DFT results

[r²SCAN+rVV10] clean Ru(0001) surface, gain peak (mostly the C-O stretch of CO bonded to Ru) in the infrared difference spectrum (after less before, reacting groups only, field normal to the surface, 20 cm-1 line width) of the step W(CO)5* → W(CO)4* + CO* (earlier: W(CO)6 dissociates at its bond to CO), 1.0 nm² cell (remark: not checked against measurements; the product may have lower forms): infrared intensity gained (per cell, as that of one line of the same height) = 1.1 km/mol
[RPBE//rev-vdW-DF2] ligand-release step Mo((CH3)3CN)2(N(CH3)2)2_ads → Mo((CH3)3CN)2(N(CH3)2)_ads + N(CH3)2_ads on Si-precovered Mo(321) (5.4 Si per nm²), 1.67 nm² cell (remark: the top lies below the separated reactants or products): energy of the transition state relative to the gas-phase reactant = 1.13 eV, energy of the transition state less that on the clean surface, both relative to the gas = 1.31 eV
[harmonic transition-state theory on rev-vdW-DF2] the reaction Ir(CH2CHCH2)2* + O* → Ir(CH2CHCH2)* + CH2CH(CH2)O* on Ir(111) (remark: this method missed its lab check on barriers; the saddle is only one stage's, and another may be higher; a lower path, on which other bonds change too, may exist; the barrier may be far too high, as the path may not begin at the reactant's lowest pose; DFT didn't follow the whole path): log10 of the forward rate constant in s⁻¹ (200 °C, per site at unit coverages) = -5.5, log10 of the forward rate constant in s⁻¹ (300 °C, per site at unit coverages) = -2.2, log10 of the forward rate constant in s⁻¹ (400 °C, per site at unit coverages) = 0.2, log10 of the backward rate constant in s⁻¹ (300 °C, per site at unit coverages) = -0.2
[r²SCAN on HSE06 geometries] ordered Hf0.5Zr0.5O2 (Pc), pair made of Y substituting for Hf and interstitial H (Y_{Hf}–H_{i}), polar orthorhombic phase, Hf and Zr in alternate (001) planes, charge +1, spin 1/2, about C1 symmetry, nucleus: Y with 8 O at 2.14 to 3.06 Å and 1 H at 2.74 Å, part of the defect, 2.38 Å from the atom with the most spin (remark: the isotropic part lacks core polarization): isotropic ⁸⁹Y hyperfine coupling a = 0.99 MHz, axial ⁸⁹Y hyperfine coupling b (A∥ = a + 2b) = -0.59 MHz
[r²SCAN+rVV10//rev-vdW-DF2] CH2CHCH adsorbed on Al/Rh-terminated RhAl(110) precovered with 4.0 Al(CH3) per nm², 1.01 nm² cell (remark: the same calculation in rev-vdW-DF2 missed its lab check on clean surfaces): formation energy (against CH4(g) and H2(g)) = 3.64 eV, change in adsorption energy from the clean surface (positive if weaker) = 0.19 eV
[HSE06 on r²SCAN+rVV10 geometries] zinc-blende phase of AlN in which titanium substitutes for 2.08% of the cations and carbon for 2.08% of the anions, stress-free, one quasi-random Al47TiCN47 cell (remark: this method missed its lab check): calculated band gap (counting any defect levels) = 4.0 eV
[ωB97M-V/SMD//B3LYP-D4 with no outer waters] [Pd(NO3)2(H2O)2] species in an aqueous medium, square planar, singlet, ligand bound by 2 O; ligand, in any protonation state: nitrate: HOMO energy = -10.578 eV, LUMO energy (may be a diffuse state) = -0.913 eV, continuum solvation energy = -74.8 kJ/mol, dipole moment = 0.05 D
[PBE0-D3(BJ)//ωB97X-D3(BJ)] gas-phase dissociation PdCl2(cod) → PdCl2 + cod, cod: 1,5-cyclooctadiene (remark: not checked against measurements): bond dissociation energy at 0 K = 2.69 eV
[LAK on r²SCAN geometries] amorphous Ga-Zn oxide (Ga:Zn = 2:1), O atom (bonded to 3 Ga; 3.43 Å from the defect) at an O vacancy with one H 2.5 Å away (charge -1; as H on metal; the missing O was bonded to 2 Ga and 2 Zn; the metals nearest to the vacant site are Zn at 1.6 Å, Ga at 2.1 Å, Ga at 2.2 Å, Zn at 2.4 Å and Ga at 3.6 Å) (remark: such values missed their lab check; a learned potential made the glass; metals trap two of the electrons): quadrupole coupling C_Q of ¹⁷O = 6.19 MHz
[r²SCAN] amorphous mixed oxide of indium, gallium and zinc in the atomic proportions 2:3:1, Zn atom (bonded to 4 O; 3.71 Å from the defect) at an O vacancy with one H 2.0 Å away (charge -1; as H on metal; the missing O was bonded to 1 In and 2 Ga; the metals nearest to the vacant site are In at 1.5 Å, Ga at 2.0 Å, Ga at 2.6 Å, Zn at 3.3 Å and Ga at 3.4 Å) (remark: such values missed their lab check; a learned potential made the glass; it may ionize in a larger cell; metals trap two of the electrons, and in HSE06 such forms are almost never as stable as charge +1): quadrupole coupling C_Q of ⁶⁷Zn = 19.1 MHz, field-gradient asymmetry η = 0.37
[LC-ωPBE-D3(BJ)/SMD//B3LYP-D4] the aqueous cleavage of the Ge-Si bond of Ge(SiH3)2(OH)-SiH3 (a cluster model of SiGe) by OH⁻ with N(CH3)4⁺, 3 further explicit waters, etchant at 1 mol/L, its parts already together, associative path (remark: this method missed its lab check; ωB97M-V's barriers for Ge and SiGe are far above those from measured etch rates): Gibbs energy barrier at 25 °C (largest rise from the reactants or any minimum reached first) = 95.2 kJ/mol, log10 of the Eyring rate per bond in s⁻¹ (25 °C, 1 mol/L of preassociated etchant) = -3.9
[HSE06] Ti on W's site in free-standing monolayer WSe2 (2H) under 2% biaxial tension (remark: such sites, shapes and spins missed their lab check): distance from the Ti atom to its nearest neighbour, Se (charge +1) = 2.56 Å, Bader charge of the Ti atom (charge +1) = 1.63 e, distance from the Ti atom to its nearest neighbour, Se (charge 0) = 2.54 Å, Bader charge of the Ti atom (charge 0) = 1.62 e, net spin moment (charge -1) = 1 μB, distance from the Ti atom to its nearest neighbour, Se (charge -1) = 2.52 Å
[PBEsol ΔSCF on r²SCAN+rVV10 geometries] AlN(0001) with a 3:4 ratio of adsorbed F to top-layer Al, Zr atom (bonded to 4 Cl, and to 2 F of the surface) of intact adsorbed ZrCl4, coverage 1.00 per nm² (remark: its lab check passed, but had no case like this; the slab has an unscreened polarization field; the slab's own field lowers the top's lines by roughly 0.55 eV against the substrate's; its calibration, in a metal, may not carry over; a bond of the surface opens; less sure for a transition metal in a compound): core-level Zr 3d5/2 binding energy (from the vacuum level of the adsorbate-free surface, calibrated to one measured line) = 188.75 eV
[r²SCAN ΔSCF] amorphous mixed oxide of indium, gallium and zinc in the atomic proportions 10:1:1, O atom (neighbours Ga at 1.88 Å (which has 4 O), In at 2.17 Å (5 O), Zn at 2.25 Å (4 O), In at 2.33 Å (6 O); 2.38 Å from the defect) at an O vacancy holding one H (charge +1; as H on metal; the missing O was bonded to 2 Ga and 1 Zn; nearest metals Ga at 1.8 Å, Zn at 1.9 Å, Ga at 2.8 Å, Ga at 3.2 Å and In at 3.5 Å) (remark: not checked against measurements; a learned potential made the glass; without the cell's charged background, about 0.2 eV higher per unit of positive charge): core-level O 1s binding-energy shift (relative to its element's mean in the defect-free film) = 0.62 eV
[PBEsol] cubic Sc2O3 (Ia-3), Ga migration by the interstitial mechanism, path: the lowest for long-range travel, charge +3 (remark: not checked against measurements): migration barrier = 1.44 eV, migration volume (positive if pressure raises the barrier) = 6.1 Å³, slope of the migration barrier with tensile biaxial strain in the (001) plane (minimum over orientations) = -137 meV/%, slope of the migration barrier with tensile biaxial strain in the (001) plane (maximum over orientations) = -32 meV/%, slope of the migration barrier with tensile strain under uniaxial stress along [110] (minimum over orientations) = -103 meV/%, slope of the migration barrier with tensile strain under uniaxial stress along [110] (maximum over orientations) = 45 meV/%
[rev-vdW-DF2] reaction TiCl4* + Al* → TiCl3* + AlCl* on Al-terminated γ-TiAl(110) precovered with 17.5 Al per nm², 1.37 nm² cell (remark: the barrier may be too low, as DFT didn't follow the whole path; DFT didn't follow the whole path): Ti-Cl distance in the transition state (breaking bond) = 2.20 Å, Cl-Al distance in the transition state (forming bond) = 6.08 Å, magnitude of the transition state's imaginary frequency (rigid slab) = 34 cm-1, net Bader charge on the adsorbate in the transition state = -0.68 e, zero-point correction to the forward barrier = -0.01 eV